{"compound": "the aqueous cleavage of the Ge-Sn bond of GeF3-SnH3 (a cluster model of GeSn) by HF", "system": "3 further explicit waters, etchant at 1 mol/L, associative path", "method": "r2SCAN-D4/SMD//B3LYP-D4", "remark": "this method missed its lab check", "Gibbs energy barrier at 25 °C (largest rise from the reactants or any minimum reached first) [kJ/mol]": 158.7, "log10 of the Eyring rate per bond in s⁻¹ (25 °C, 1 mol/L of etchant)": -15.0}
{"compound": "Si–N bond cleavage in Si(NH₂)₃-NHSiH₃ (a silicon nitride cluster model) by OH⁻ with N(CH₃)₄⁺ in aqueous solution", "system": "with 3 extra water molecules treated explicitly, 1 mol L⁻¹ preassembled etchant, via an associative pathway", "method": "PBE0-D3(BJ)/SMD//B3LYP-D4", "remark": "this method missed its lab check; ωB97M-V's Si-N barriers are far below those from measured etch rates", "Gibbs energy barrier at 25 °C (largest rise from the reactants or any minimum reached first) [kJ/mol]": 71.4, "log10 of the Eyring rate per bond in s⁻¹ (25 °C, 1 mol/L of preassociated etchant)": 0.3}
{"compound": "cleavage of the Si–O bond by aqueous H₂F₃⁻ in the Si(OSiH₃)₃-OH cluster model of SiO₂", "system": "3 additional explicit H₂O, etchant at 1 mol L⁻¹, associative reaction path", "method": "LC-ωPBE-D3(BJ)/SMD//B3LYP-D4", "remark": "this method missed its lab check", "Gibbs energy barrier at 25 °C (largest rise from the reactants or any minimum reached first) [kJ/mol]": 58.4, "log10 of the Eyring rate per bond in s⁻¹ (25 °C, 1 mol/L of etchant)": 2.6}
{"compound": "aqueous cleavage of the Si-Si bond of Si(OSiH3)3-SiH3 (a cluster model of silicon under its native oxide) by water", "system": "3 additional explicit water molecules, pure water, associative pathway, not the lowest one found", "method": "LC-ωPBE-D3(BJ)/SMD//B3LYP-D4", "remark": "this method missed its lab check", "Gibbs energy barrier at 25 °C (largest rise from the reactants or any minimum reached first) [kJ/mol]": 128.9}
{"compound": "hydrolysis of the W–O bond in the WO₃ cluster model WO₂(OH)-OWO₂OH by H2O in aqueous solution", "system": "model with 3 extra explicit waters, bond hydrolysis in pure water", "method": "LC-ωPBE-D3(BJ)/SMD//B3LYP-D4", "remark": "this method missed its lab check; the metal has fewer neighbors than in many solids, so may react far more easily than its film; the metal may hold too few waters; ωB97M-V's barriers on metals are below measured ones; forms with a further bridge, which can be much lower, were left out", "Gibbs energy barrier at 25 °C (largest rise from the reactants or any minimum reached first) [kJ/mol]": 50.2, "log10 of the Eyring rate per bond in s⁻¹ (25 °C, in pure water)": 4.0}
{"compound": "the aqueous cleavage of the Si-O bond of SiF3-OSi(OH)3 (a cluster model of SiO2) by water (helped by F⁻)", "system": "3 further explicit waters, etchant at 1 mol/L, an alternative to the lowest path found, associative path", "method": "r2SCAN-D4/SMD//B3LYP-D4", "remark": "this method missed its lab check", "Gibbs energy barrier at 25 °C (largest rise from the reactants or any minimum reached first) [kJ/mol]": 67.8}
{"compound": "the aqueous cleavage of the Ge-O bond of GeH3-OH by HCl", "system": "3 further explicit waters, etchant at 1 mol/L, its parts already together, an alternative to the lowest path found, direct path with no adduct", "method": "r2SCAN-D4/SMD//B3LYP-D4", "remark": "this method missed its lab check", "Gibbs energy barrier at 25 °C (largest rise from the reactants or any minimum reached first) [kJ/mol]": 39.1}
{"compound": "the aqueous cleavage of the Si-N bond of Si(OH)3-NHSiH3 (a cluster model of silicon nitride) by two HF", "system": "3 further explicit waters, etchant at 1 mol/L, its parts already together, associative path", "method": "ωB97M-V/SMD//B3LYP-D4", "remark": "this method missed its lab check; ωB97M-V's Si-N barriers are far below those from measured etch rates", "Gibbs energy barrier at 25 °C (largest rise from the reactants or any minimum reached first) [kJ/mol]": 32.3, "log10 of the Eyring rate per bond in s⁻¹ (25 °C, 1 mol/L of preassociated etchant)": 7.1}
{"compound": "the aqueous cleavage of the Zn-O bond of Zn(OH)(H2O)2-OZn(OH)(H2O)2 (a cluster model of an oxide of In, Ga, Zn or Sn, such as IGZO or ITO) by HF2⁻", "system": "3 further explicit waters, etchant at 1 mol/L, a path on which the metal first binds the new group", "method": "PBE0-D3(BJ)/SMD//B3LYP-D4", "remark": "this method missed its lab check; the metal has fewer neighbors than in many solids, so may react far more easily than its film; the metal may hold too few waters; ωB97M-V's barriers on metals are below measured ones; forms with a further bridge, which can be much lower, were left out", "Gibbs energy barrier at 25 °C (largest rise from the reactants or any minimum reached first, even off the path) [kJ/mol]": 45.6, "log10 of the Eyring rate per bond in s⁻¹ (25 °C, 1 mol/L of etchant)": 4.8}
{"compound": "the aqueous cleavage of the Ge-O bond of GeH(GeH3)2-OH (a cluster model of germanium) by F⁻", "system": "3 further explicit waters, etchant at 1 mol/L, associative path", "method": "PBE0-D3(BJ)/SMD//B3LYP-D4", "remark": "this method missed its lab check; rough, as its top isn't a saddle", "Gibbs energy barrier at 25 °C (largest rise from the reactants or any minimum reached first) [kJ/mol]": 85.8, "log10 of the Eyring rate per bond in s⁻¹ (25 °C, 1 mol/L of etchant)": -2.2}
{"compound": "the aqueous cleavage of the Si-O bond of SiF2-O in the ring SiF2O(SiH2O)4 (a cluster model of SiO2) by acid hydrolysis with H3O⁺", "system": "3 further explicit waters, etchant at 1 mol/L, an alternative to the lowest path found, associative path", "method": "ωB97M-V/SMD//B3LYP-D4", "remark": "this method missed its lab check; probably too high, as the hydronium must stay beside the bond", "Gibbs energy barrier at 25 °C (largest rise from the reactants or any minimum reached first) [kJ/mol]": 78.4}
{"compound": "attack of H₃PO₄(aq) that breaks the Si–N bond of Si(OH)₃-NH₂ (a cluster representing silicon nitride)", "system": "1 further explicit water, etchant at 1 mol/L, associative path", "method": "LC-ωPBE-D3(BJ)/SMD//B3LYP-D4", "remark": "this method missed its lab check; ωB97M-V's Si-N barriers are far below those from measured etch rates", "Gibbs energy barrier at 25 °C (largest rise from the reactants or any minimum reached first) [kJ/mol]": 29.8, "log10 of the Eyring rate per bond in s⁻¹ (25 °C, 1 mol/L of etchant)": 7.6}